Simulation summary

formula	system	method	remark	H_rel (298 K, separated reactants as zero) [kJ mol⁻¹]
ligand-transfer intermediate in the gas-phase reaction Al(CH3)3 + BH3 → AlH(CH3)2 + BH2CH3	on the singlet surface, new bonds made with the old ones still present	r2SCAN-D4//ωB97X-D3(BJ)	not checked against measurements	-150.2
prereaction complex for the ligand exchange CrO2Cl2(g) + AlH3(g) → CrH(O)2Cl(g) + AlH2Cl(g)	singlet state	ωB97M-V//ωB97X-D3(BJ)	not checked against measurements	-35.8